First-principles data

According to r2SCAN+rVV10, Li2Hg3Cd6SnTe4Se8 [P222] has a total magnetic moment per atom of 0.00 μB/atom.
According to DFT-r2SCAN, Mn7Si2B6 [I-4m2] has a total magnetic moment per atom of 0.64 μB/atom.
At the r2SCAN+rVV10 level, MoGa31Sn7Sb16AsTe8 [Cm] shows a total magnetic moment per atom of 0.00 μB/atom.
At the r2SCAN+rVV10 level, RbSnGeSiP3 [I4/m] shows a total magnetic moment per atom of 0.00 μB/atom.
According to DFT-r2SCAN, Sc6HfNb5O24 [P-1] (remark: the magnetic order is undecided) has a total magnetic moment per atom of 0.03 μB/atom.
At the r2SCAN+D4 level, LaSbSe4 [P21/m] shows a total magnetic moment per atom of 0.00 μB/atom.
At the DFT-r2SCAN level, LuSiO2N [C2/c] shows a total magnetic moment per atom of 0.00 μB/atom.
According to DFT-r2SCAN, V2W2O11 [Pbam] has a total magnetic moment per atom of 0.00 μB/atom.
At the r2SCAN+rVV10 level, Mg3CdTe4 [P-43m] shows a total magnetic moment per atom of 0.00 μB/atom.
At the DFT-r2SCAN level, La2Mn3O9 [P-3c1] shows a total magnetic moment per atom of 0.00 μB/atom.
According to DFT-r2SCAN, PbTaO2N [P31] has a total magnetic moment per atom of 0.00 μB/atom.
According to DFT-r2SCAN, KTaN2 [R-3m] has a total magnetic moment per atom of 0.00 μB/atom.
At the r2SCAN+rVV10 level, Ba2MnPd2 [P-3m1] shows a total magnetic moment per atom of 0.00 μB/atom.
According to r2SCAN+rVV10, C2H6ON2 [P21/c] has a total magnetic moment per atom of 0.00 μB/atom.
According to DFT-r2SCAN, Ti2IrGa2 [I4/mmm] has a total magnetic moment per atom of 0.00 μB/atom.
According to DFT-r2SCAN, CrTi2NbN4 [Cmmm] has a total magnetic moment per atom of 0.00 μB/atom.
According to r2SCAN+U, PbTe2O7 [P212121] has a total magnetic moment per atom of 0.00 μB/atom.
According to r2SCAN+U, Mg4InV3P16O48 [P-1] (remark: the magnetic order is undecided) has a total magnetic moment per atom of 0.06 μB/atom.
At the DFT-r2SCAN level, Bi2O3 (bismuth oxide) [P23] shows a total magnetic moment per atom of 0.00 μB/atom.
According to HSEsol, Hf2Ti9SbO24 [P2] has a total magnetic moment per atom of 0.00 μB/atom.
At the DFT-r2SCAN level, AlV2O4 [Pmma] (remark: the magnetic order is undecided) shows a total magnetic moment per atom of 0.00 μB/atom.
According to r2SCAN+rVV10, AgCuSiSe3 [Cc] has a total magnetic moment per atom of 0.00 μB/atom.
At the DFT-r2SCAN level, RbAgZrSeS2 [Pnma] shows a total magnetic moment per atom of 0.00 μB/atom.
According to r2SCAN+U, monoclinic europium molybdate (remark: the magnetic order is undecided) has a total magnetic moment per atom of 0.71 μB/atom.
At the DFT-r2SCAN level, CuMg13HfTaMo4N20 [P21] shows a total magnetic moment per atom of 0.00 μB/atom.
At the DFT-r2SCAN level, Y16CdSi11 [P-4] (remark: the magnetic order is undecided) shows a total magnetic moment per atom of 0.06 μB/atom.
At the DFT-HSE06 level, Mg3WN4 [P2/c] shows a total magnetic moment per atom of 0.00 μB/atom.
According to DFT-r2SCAN, CsTa2O5F [Pna21] has a total magnetic moment per atom of 0.00 μB/atom.
At the r2SCAN+rVV10 level, Na4Mo3As3H [P63/m] shows a total magnetic moment per atom of 0.00 μB/atom.
According to DFT-r2SCAN, TbTc2 [P63/mmc] (remark: 4f moments left out) has a total magnetic moment per atom of 0.00 μB/atom.
According to DFT-r2SCAN, Nb6Ni8Sn9 [F-43m] has a total magnetic moment per atom of 0.00 μB/atom.
According to DFT-HSE06, BaCrF6 [R-3m] (remark: the magnetic order is undecided) has a total magnetic moment per atom of 0.25 μB/atom.